DFT results

* Li5CaLaTe2 (P4/nmm, tetragonal): r2SCAN meta-GGA plasma energy (minimum over polarisation directions) 1.13 eV, second-highest principal plasma energy divided by the highest 1, total solar absorptance of a smooth, flat surface 44 %, light transmittance τ_v of a layer of thickness 10 nm under daylight illumination 75 %, negative of the ratio of the real to the imaginary part of the permittivity at 800 nm 1.18, optical reflectance for 800 nm light 73 %
* BaZnSnAs (I4/mmm): r2SCAN+rVV10 density ρ 6.06 g/cm^3, energy above the convex hull of competing phases 86 meV atom⁻¹, cohesive energy 3.32 eV per atom, Fermi-level density of states 0.28 per eV per atom
* Zn2SnS2Cl4 (P42/nmc): r2SCAN+rVV10 calculated E_g^dir 2.24 eV
* Ag2CdGeTe4 (I-4, tetragonal), temperature: 300, bands: hse06, carriers: electrons, doping: 19: AMSET without the carriers' screening of phonons (r2SCAN's bands fitted to HSE06's, with spin-orbit coupling) μ_n at room temperature from AMSET 1315 cm² V⁻¹ s⁻¹, electron drift mobility along the second-best axis at room temperature from AMSET 1227 cm² V⁻¹ s⁻¹, fraction of electron scattering due to polar phonons in the pure crystal at room temperature 92 %, intrinsic electron–polar-phonon scattering rate at room temperature 10.0 per ps, AMSET-calculated mobility at room temperature for an electron concentration of 10¹⁹ cm⁻³ 350 cm² V⁻¹ s⁻¹, electrical conductivity at an electron concentration of 10¹⁹ cm⁻³ and 300 K (AMSET) 561 S/cm